First-principles data

| compound | case | method | remark | shortest Ti–Si bond [Å] | longest Ti–Si bond length [Å] | r(Ti_surf–O_ads) [Å] | r(Ti_surf–C_ads) [Å] |
|---|---|---|---|---|---|---|---|
| bare (001) surface of C54-TiSi2 | surface Ti atom (bonded to 8 Si, and to O and C of the adsorbate; 0.1 Å above the adsorbate-free surface's top heavy atom) beside reacted Co(CO)3(NO) (split into C3CoO3 (on Si and Ti), N (on Si and Ti) and O (on Si and Ti)), surface coverage 0.64 nm⁻² | r²SCAN+rVV10 | the thin slab distorts; the surface is metastable, as it has a lower form; other products may be lower | 2.55 | 2.85 | 2.11 | 2.26 |